1. tetragonal Ba2CaGaO (space group P4/mmm): r²SCAN (remark: doubtful: the cell and its end members may not have kept one structure) energy relative to the composition-weighted average of Ca3GaO and Ba3GaO in their Pm-3m forms 25.82 meV per atom